CCSD(T)//ωB97X-D3(BJ) predicts that gas-phase CH3Cl fragmenting into CH3 and atomic chlorine (remark: not checked against measurements) has a bond dissociation energy at 0 K of 3.49 eV.

r²SCAN+rVV10//rev-vdW-DF2 predicts that the reaction AlH(EtCp)* → Al(EtCp)* + H* on Al-terminated RuAl(100) (remark: this method puts whole depositions too far uphill) has a reaction energy (each species adsorbed separately) of 0.76 eV.